HSE06 with spin–orbit coupling predicts that holes in YBiO4 (space group C2/c) has a Seebeck coefficient S at T = 300 K and doping concentration 1e+18 cm⁻³ of 677 uV/K, a Seebeck coefficient S at T = 300 K and doping concentration 1e+19 cm⁻³ of 479 uV/K, a Seebeck coefficient S at T = 300 K and doping concentration 1e+20 cm⁻³ of 285 uV/K and a Seebeck coefficient S at T = 300 K and doping concentration 1e+21 cm⁻³ of 120 uV/K.